1. MgIn₃ (space group Pm3̄m, cubic): SCAN calculated electronic band gap 0.0 eV
2. Au₆Pd (space group P4/mmm, tetragonal): HISS+SOC calculated electronic band gap 0.0 eV
3. InGa₂AlSb₄ (space group P4̄2m, tetragonal), -1% equibiaxial strain in (001): GW (G0W0 from r2SCAN) calculated electronic band gap 0.9 eV
4. CoNbO₃ (space group R3̄, rhombohedral): HSE06 calculated electronic band gap 1.7 eV